Calculated properties

Compound & Symmetry & Case & observed & Method & Remark & Result \\
\hline
zinc silicate phase II & - & biaxially strained by -1.5% in the (001) plane & - & DFT (PBE) & doubtful & harmonic mean of the directional hole effective masses 3.187 mₑ \\
monoclinic ZnCdSi$_2$O$_6$ & Cm & biaxially strained by -1.5% in the (010) plane & - & PBE+D3 & doubtful & harmonic mean of the directional hole effective masses 0.928 mₑ \\
HfSSe & C2/m & - & - & r²SCAN+D3(BJ) & - & harmonic mean of the directional hole effective masses 0.283 mₑ \\
rock-salt sodium iodide & - & - & - & GLLB-SC & - & harmonic mean of the directional hole effective masses 0.896 mₑ \\
orthorhombic In$_2$BP$_2$As & Imm2 & - & - & DFT (PBE) & - & harmonic mean of the directional hole effective masses 0.102 mₑ; G$_H$ 43.34 GPa; VRH-averaged elastic modulus E 108.5 GPa; VRH Poisson's ratio 0.252; Vickers hardness (empirical model) 6.544 GPa \\
rhombohedral Mg$_6$ZnS$_7$ & R$\bar{3}$m & uniaxial [0001] strain of -1% & - & DFT (PBEsol) & - & harmonic mean of the directional hole effective masses 0.919 mₑ; total energy per atom referenced to zero strain 0.771 meV atom⁻¹; uniaxial stress σ (positive in tension) -1.340 GPa \\
trigonal Mo$_2$SSe$_2$Te & P3m1 & biaxially strained by +1.5% in the (0001) plane & - & WC & - & harmonic mean of the directional hole effective masses 0.830 mₑ \\
monoclinic Cu$_3$In$_2$ScO$_6$ & C2/m & - & - & DFT (PBEsol) & doubtful & harmonic mean of the directional hole effective masses 3.517 mₑ \\
tetragonal Ba$_4$Hf$_3$ZrO$_{10}$S$_2$ & P4mm & (001) in-plane biaxial strain of +2%, no out-of-plane cell relaxation & - & DFT (PBE) & - & harmonic mean of the directional hole effective masses 0.692 mₑ; average in-plane stress (tensile positive) 6.355 GPa \\
rock-salt rubidium fluoride & Fm$\bar{3}$m & biaxially strained by -1% in the (110) plane & - & DFT (PBE) & doubtful & harmonic mean of the directional hole effective masses 3.247 mₑ \\
rhombohedral Zn$_3$InScO$_6$ & R3m & - & - & SCAN & - & harmonic mean of the directional hole effective masses 1.257 mₑ \\
hexagonal GST-147 & P$\bar{3}$m1 & biaxially strained by -2.4% in the (0001) plane & GeSb4Te7 (P-3m1): hole mass 0.46 m_e (conductivity mass, strongly degenerate p-type) & rVV10 & doubtful: the gap is so narrow that the bands may be inverted & harmonic mean of the directional hole effective masses 0.051 mₑ \\